Task: estimate the r2SCAN result for TaCrSi (P-62m).
Answer: real part of the dielectric function at 633 nm 7.9 and dielectric loss factor ε″ at 633 nm wavelength 30

Task: estimate the r2SCAN result for Ca4Ag3Al (Pmm2).
Answer: real part of the dielectric function at 633 nm -9.7 and dielectric loss factor ε″ at 633 nm wavelength 9.4